Calculated properties

Within DFT (r2SCAN), Bi impurity in cubic cobalt disilicide (Fm-3m) (chemical potentials bounded by the elemental phases or spontaneous vacancy formation, competing compounds not considered) (remark: this method missed its lab check; this route is in doubt) is found to have a Q (V_Si mechanism, equilibrium, Co-rich, from the most stable site) of 2.28 eV and an activation energy for Si-vacancy-mediated diffusion at equilibrium under Si-rich conditions, referenced to the most stable site of 2.90 eV.

In impurity in hexagonal niobium disilicide (P6222) (chemical potentials bounded by the elemental phases or spontaneous vacancy formation, competing compounds not considered) was studied in RPBE on r²SCAN geometries (remark: the same calculation in r2SCAN missed its lab check), where its Q (V_Si mechanism, equilibrium, Nb-rich, from the most stable site) equals 2.13 eV and its activation energy for Si-vacancy-mediated diffusion at equilibrium under Si-rich conditions, referenced to the most stable site equals 2.92 eV.